PBEsol gives a (010) slab of BaSi (barium monosilicide) [Pnma] (8.1 Å thick film) a surface energy γ of 0.67 J/m2.

PBEsol gives a (100) slab of scandium palladium arsenide ScPd$_7$As$_2$ [I4/mmm] (4.0 Å thick film) a surface energy γ of 1.47 J/m2.

r2SCAN predicts that the (110) surface of TiWN [I41md] (7.4 Å film) has a surface energy γ of 3.09 J/m2.

MACE-MPA-0 (machine-learned potential) predicts that the (110) surface of V4Mo5 [C2/m] (3.7 Å film) has a surface energy γ of 2.80 J/m2.

PET-OMat-S (machine-learned potential) predicts that a (110) slab of Ti-Ru-Al compound Ti$_2$Ru$_5$Al$_3$ [P2/m] (8.3 Å thick film) has a surface energy γ of 2.56 J/m2.

TM predicts that a (010) slab of cadmium tin selenide CdSn$_5$Se$_6$ [C2/m] (12.5 Å thick film) (remark: doubtful: it includes the strain energy of another functional's geometry) has a surface energy γ of 0.36 J/m2.

LDA (VWN) gives a (100) slab of Mn-Co compound MnCo [Pmma] (7.8 Å thick film) (remark: doubtful: it includes the strain energy of another functional's geometry) a surface energy γ of 3.48 J/m2.

r2SCAN gives an InGa$_2$As$_2$Sb(010) slab [Cm] (8.4 Å thick film) a surface energy γ of 0.57 J/m2.